According to DFT-r2SCAN, TaTiO<sub>4</sub> [Cmmm, no. 65] has a G of 104 GPa and a Young's modulus of elasticity of 270 GPa.
According to r2SCAN+rVV10, Cd<sub>2</sub>Sc<sub>2</sub>O [P-3m1, no. 164] has a G of 52 GPa and a Young's modulus of elasticity of 132 GPa.